Task: estimate the r²SCAN result for an interstitial oxygen atom in HfN (Fm-3m) (in equilibrium with H2O and H2 at 1 bar each, compound phases excluded) (remark: not checked against measurements).
Answer: base-10 logarithm of the solid solubility of oxygen at 100 °C in atoms per matrix atom -23.0, base-10 logarithm of the solid solubility of oxygen at 400 °C in atoms per matrix atom -13.9 and base-10 logarithm of the solid solubility of oxygen at 800 °C in atoms per matrix atom -9.5

Task: estimate the r2SCAN+rVV10 on rescaled r2SCAN geometries result for interstitial O in NbAl3 (I4/mmm) (under 1 bar each of H2O and H2, if no compound forms) (remark: not checked against measurements).
Answer: base-10 logarithm of the solid solubility of oxygen at 100 °C in atoms per matrix atom -10.4, base-10 logarithm of the solid solubility of oxygen at 400 °C in atoms per matrix atom -6.6 and base-10 logarithm of the solid solubility of oxygen at 800 °C in atoms per matrix atom -4.7

Task: estimate the PBEsol on rescaled r2SCAN geometries result for an interstitial oxygen atom in Ni2Si (Pnma) (in equilibrium with H2O and H2 at 1 bar each, compound phases excluded) (remark: not checked against measurements).
Answer: base-10 logarithm of the solid solubility of oxygen at 100 °C in atoms per matrix atom -36.6, base-10 logarithm of the solid solubility of oxygen at 400 °C in atoms per matrix atom -21.3 and base-10 logarithm of the solid solubility of oxygen at 800 °C in atoms per matrix atom -14.0

Task: estimate the PBEsol on rescaled r2SCAN geometries result for an interstitial oxygen atom in Pd2Si (P-62m) (in equilibrium with H2O and H2 at 1 bar each, compound phases excluded) (remark: not checked against measurements).
Answer: base-10 logarithm of the solid solubility of oxygen at 100 °C in atoms per matrix atom -33.4, base-10 logarithm of the solid solubility of oxygen at 400 °C in atoms per matrix atom -19.2 and base-10 logarithm of the solid solubility of oxygen at 800 °C in atoms per matrix atom -12.4

Task: estimate the RPBE on rescaled r2SCAN geometries result for an interstitial oxygen atom in Hf (P63/mmc) (in equilibrium with H2O and H2 at 1 bar each, compound phases excluded) (remark: the same calculation in r2SCAN missed its lab check on heats of solution; beyond the dilute limit, so only a formal value).
Answer: base-10 logarithm of the solid solubility of oxygen at 100 °C in atoms per matrix atom 35.7, base-10 logarithm of the solid solubility of oxygen at 400 °C in atoms per matrix atom 18.9 and base-10 logarithm of the solid solubility of oxygen at 800 °C in atoms per matrix atom 11.3

Task: estimate the r2SCAN+rVV10 on rescaled r2SCAN geometries result for an interstitial oxygen atom in PtAl2 (Fm-3m) (in equilibrium with H2O and H2 at 1 bar each, compound phases excluded) (remark: not checked against measurements; a lower, broken-up form of the interstitial isn't counted).
Answer: base-10 logarithm of the solid solubility of oxygen at 100 °C in atoms per matrix atom -8.4, base-10 logarithm of the solid solubility of oxygen at 400 °C in atoms per matrix atom -5.1 and base-10 logarithm of the solid solubility of oxygen at 800 °C in atoms per matrix atom -3.4

Task: estimate the r²SCAN result for an interstitial oxygen atom in ScAl (Pm-3m) (at 1 bar O2, assuming no compound formation) (remark: not checked against measurements; beyond the dilute limit, so only a formal value).
Answer: base-10 logarithm of the solid solubility of oxygen at 100 °C in atoms per matrix atom 62.0, base-10 logarithm of the solid solubility of oxygen at 400 °C in atoms per matrix atom 32.4 and base-10 logarithm of the solid solubility of oxygen at 800 °C in atoms per matrix atom 18.8

Task: estimate the PBEsol on rescaled r2SCAN geometries result for an interstitial oxygen atom in Al (Fm-3m) (at 1 bar O2, assuming no compound formation) (remark: the same calculation in r2SCAN missed its lab check on heats of solution; beyond the dilute limit, so only a formal value).
Answer: base-10 logarithm of the solid solubility of oxygen at 100 °C in atoms per matrix atom 42.1, base-10 logarithm of the solid solubility of oxygen at 400 °C in atoms per matrix atom 21.4 and base-10 logarithm of the solid solubility of oxygen at 800 °C in atoms per matrix atom 11.8

Q: What does r²SCAN give for an interstitial oxygen atom in TaC (Fm-3m) (in equilibrium with H2O and H2 at 1 bar each, compound phases excluded) (remark: not checked against measurements)?
A: The base-10 logarithm of the solid solubility of oxygen at 100 °C in atoms per matrix atom is -60.1, the base-10 logarithm of the solid solubility of oxygen at 400 °C in atoms per matrix atom is -34.2 and the base-10 logarithm of the solid solubility of oxygen at 800 °C in atoms per matrix atom is -22.0.

Q: What does r²SCAN give for O trapped at a vacancy in Zr (P63/mmc) (vacancies in equilibrium, under 1 bar each of H2O and H2, if no compound forms) (remark: not checked against measurements; a site further from the vacancy may bind it more; beyond the dilute limit, so only a formal value)?
A: The base-10 logarithm of the solid solubility of oxygen at 100 °C in atoms per matrix atom is 18.1, the base-10 logarithm of the solid solubility of oxygen at 400 °C in atoms per matrix atom is 9.5 and the base-10 logarithm of the solid solubility of oxygen at 800 °C in atoms per matrix atom is 5.7.

Q: What does r2SCAN+rVV10 on rescaled r2SCAN geometries give for an interstitial oxygen atom in Rh (Fm-3m) (at 1 bar O2, assuming no compound formation) (remark: the same calculation in r2SCAN missed its lab check on heats of solution)?
A: The base-10 logarithm of the solid solubility of oxygen at 100 °C in atoms per matrix atom is -19.2, the base-10 logarithm of the solid solubility of oxygen at 400 °C in atoms per matrix atom is -12.7 and the base-10 logarithm of the solid solubility of oxygen at 800 °C in atoms per matrix atom is -9.7.

Task: estimate the PBEsol on rescaled r2SCAN geometries result for an interstitial oxygen atom in TiAlN2 (I41/amd) (O on the N site with the host atom pushed off it, p(H2O) = p(H2) = 1 bar, assuming no compound formation) (remark: not checked against measurements).
Answer: base-10 logarithm of the solid solubility of oxygen at 100 °C in atoms per matrix atom -42.7, base-10 logarithm of the solid solubility of oxygen at 400 °C in atoms per matrix atom -24.6 and base-10 logarithm of the solid solubility of oxygen at 800 °C in atoms per matrix atom -16.1

Q: What does r2SCAN+rVV10 on rescaled r2SCAN geometries give for an interstitial oxygen atom in Os (P63/mmc) (at 1 bar O2, assuming no compound formation) (remark: the same calculation in r2SCAN missed its lab check on heats of solution)?
A: The base-10 logarithm of the solid solubility of oxygen at 100 °C in atoms per matrix atom is -39.1, the base-10 logarithm of the solid solubility of oxygen at 400 °C in atoms per matrix atom is -23.8 and the base-10 logarithm of the solid solubility of oxygen at 800 °C in atoms per matrix atom is -16.7.

Q: What does PBEsol on rescaled r2SCAN geometries give for one oxygen atom captured by a single vacancy in Nb (Im-3m) (equilibrium vacancies, 1 bar H2O + 1 bar H2, compound formation excluded) (remark: not checked against measurements)?
A: The base-10 logarithm of the solid solubility of oxygen at 100 °C in atoms per matrix atom is -7.9, the base-10 logarithm of the solid solubility of oxygen at 400 °C in atoms per matrix atom is -4.9 and the base-10 logarithm of the solid solubility of oxygen at 800 °C in atoms per matrix atom is -3.4.

Task: estimate the r2SCAN+rVV10 on rescaled r2SCAN geometries result for an interstitial oxygen atom in TiB2 (P6/mmm) (at 1 bar O2, assuming no compound formation) (remark: not checked against measurements).
Answer: base-10 logarithm of the solid solubility of oxygen at 100 °C in atoms per matrix atom -37.2, base-10 logarithm of the solid solubility of oxygen at 400 °C in atoms per matrix atom -22.9 and base-10 logarithm of the solid solubility of oxygen at 800 °C in atoms per matrix atom -16.2

Q: What does RPBE on rescaled r2SCAN geometries give for interstitial O in W (Im-3m) (under 1 bar each of H2O and H2, if no compound forms) (remark: the same calculation in r2SCAN missed its lab check on heats of solution)?
A: The base-10 logarithm of the solid solubility of oxygen at 100 °C in atoms per matrix atom is -47.8, the base-10 logarithm of the solid solubility of oxygen at 400 °C in atoms per matrix atom is -27.3 and the base-10 logarithm of the solid solubility of oxygen at 800 °C in atoms per matrix atom is -17.6.

Task: estimate the RPBE on rescaled r2SCAN geometries result for an interstitial oxygen atom in Ni3Si (Pm-3m) (at 1 bar O2, assuming no compound formation) (remark: not checked against measurements).
Answer: base-10 logarithm of the solid solubility of oxygen at 100 °C in atoms per matrix atom -22.4, base-10 logarithm of the solid solubility of oxygen at 400 °C in atoms per matrix atom -14.5 and base-10 logarithm of the solid solubility of oxygen at 800 °C in atoms per matrix atom -10.8